| Crystal | System | Theory | Remark | Result |
|---|---|---|---|---|
| Cl-covered Si(100)-p(2×1) with all dimers doubly occupied (one Cl per dimer Si) | O atom (in O4Ru; bonded to Ru, and to 2 Si of the surface; O-Ru 2.17 Å, O-surface Si 1.67 to 1.68 Å; one of 2 alike) of reacted RuO4 (split into Ru (on Si) and 4 × O (on Si)), surface coverage 0.85 nm⁻² | r²SCAN ΔSCF on r²SCAN+rVV10 geometries | not checked against measurements; other products may be lower | O 1s binding energy shift relative to O bonded to Ru in gas-phase RuO4 -1.47 eV; initial-state contribution to the oxygen 1s chemical shift from oxygen bonded to ruthenium in RuO4 vapour -0.13 eV; final-state relaxation contribution to the O 1s chemical shift from oxygen bonded to ruthenium in the free RuO4 molecule -1.34 eV |
| HfO2(-111) (monoclinic, fluorinated, F coverage 18.3 nm⁻²) | O atom (bonded to Mo, and to Hf of the surface) of intact adsorbed MoO2Cl2, surface coverage 0.76 nm⁻² | PBEsol ΔSCF on r²SCAN+rVV10 geometries | not checked against measurements; the surface is metastable, as it has a lower form; a bond of the surface opens | O 1s binding energy shift relative to O bonded to Mo in gas-phase MoO2Cl2 -0.27 eV |